Compound & Space group & System & Method & ε_static as supplied to AMSET & Effective polar optical phonon energy [meV] \\
\hline
Al2 O6 Sr3 & I4/mmm & - & phonons at Γ and the response to a field (r2SCAN) & 12.3 & 66 \\
In2 P4 Sn1 Zn1 & I-4 & temperature: 600, carriers: electrons, doping: 19 & phonons at Γ and the response to a field (r2SCAN+rVV10) & 12.6 & 41 \\
Al1 Cu2 In1 S3 Te1 & P1 & - & phonons at Γ and the response to a field (r2SCAN) & 10.5 & 34 \\
Mg1 Sb4 Te7 & P-3m1 & - & phonons at Γ and the response to a field (r2SCAN+rVV10) & 102.8 & 18 \\
Bi1 La3 O7 & Cmcm & - & phonons at Γ and the response to a field (r2SCAN) & 21.9 & 54 \\
Fe1 P4 Si4 & P1 & - & phonons at Γ and the response to a field (r2SCAN) & 18.0 & 48 \\
Ag2 Mg1 S4 Si1 & I-42m & - & phonons at Γ and the response to a field (r2SCAN) & 7.7 & 41 \\
MgZn4Se5 & P3m1 & - & phonons at Γ and the response to a field (r2SCAN+rVV10) & 8.7 & 32 \\
Ba2 Ga1 Te5 Y1 & Cmc21 & - & phonons at Γ and the response to a field (r2SCAN+rVV10) & 14.0 & 15 \\
Cd1 Cu2 Ge1 S1 Se3 & Cm & - & phonons at Γ and the response to a field (r2SCAN) & 13.6 & 24 \\
PN2H & P212121 & - & phonons at Γ and the response to a field (r2SCAN) & 6.4 & 98 \\
Rb2 S3 Sn2 & I213 & - & phonons at Γ and the response to a field (r2SCAN+rVV10) & 9.4 & 29 \\
Ba2AgInO4 & P4/mmm & - & phonons at Γ and the response to a field (r2SCAN) & 19.6 & 38 \\
Cd1 Mg1 Te4 Zn2 & I-4 & temperature: 900, bands: hse06, carriers: holes, doping: 19 & phonons at Γ and the response to a field (r2SCAN+rVV10) & 9.5 & 25 \\
Be2TeSe & I-42d & - & phonons at Γ and the response to a field (r2SCAN+rVV10) & 7.9 & 66 \\
ZnWO4 & P2/c & - & phonons at Γ and the response to a field (r2SCAN+U) & 17.8 & 63 \\
Ga4 Sb2 Sn1 Te1 & I-42m & - & phonons at Γ and the response to a field (r2SCAN) & 18.1 & 22 \\
In5 P3 S3 & Pmm2 & - & phonons at Γ and the response to a field (r2SCAN) & 11.6 & 25 \\
Be1 O2 Zn1 & I-42d & - & phonons at Γ and the response to a field (r2SCAN) & 8.4 & 84 \\
Hg1 Rb2 Se4 Sn1 & I-42m & - & phonons at Γ and the response to a field (r2SCAN+rVV10) & 9.5 & 17 \\
Ge1 K2 Se4 & P21/c & - & phonons at Γ and the response to a field (r2SCAN+rVV10) & 7.7 & 18 \\
SrTiGeO5 & P21/c & - & phonons at Γ and the response to a field (r2SCAN) & 25.5 & 74 \\
Ag1 In1 Mg2 Se4 & Cm & - & phonons at Γ and the response to a field (r2SCAN+rVV10) & 9.0 & 24 \\
Al1 As1 Ga1 P1 & R3m & - & phonons at Γ and the response to a field (r2SCAN) & 11.1 & 47 \\